Simulation summary

crystal; system; method; remark; result
freestanding ZrO2 membrane with (101) faces and 8 cation layers, derived from the polar oIII polymorph (Pca2_1); polarization along c, HF adsorbed on both sides, 1 per side per 37 Å² surface cell; r2SCAN+rVV10; "not checked against measurements; it may have no barrier to the lower form; only metastable"; "mean cation–anion bond length in cation layer 7 (numbered from the positively polarized face) 2.130 Å; mean cation–anion bond length in cation layer 8 (numbered from the positively polarized face) 2.073 Å"
freestanding HfO2 membrane with (112) faces and 8 cation layers, derived from the tetragonal P42/nmc polymorph; 3 oxygen per 36 Å² of each face exchanged for 2 fluorine apiece, indices for lattice parameters 3.6, 3.6 and 5.2 Å; r2SCAN+rVV10; "not checked against measurements; it may have no barrier to the lower form; only metastable"; "mean cation–anion bond length in cation layer 7 (numbered from the higher-vacuum-level side) 2.130 Å; mean cation–anion bond length in cation layer 8 (numbered from the higher-vacuum-level side) 2.051 Å"